According to r2SCAN+rVV10, AlEt3 adsorbed on bare GaAs(110) (coverage 0.74 per nm², intact) (remark: partly dissociated, with a bond stretched by over 18%) has a d_min(Al_ads-As_surf) of 2.52 Å, a d_min(C_ads-Ga_surf) of 2.07 Å and a largest change in Al–C bond distance upon adsorption of 0.358 Å.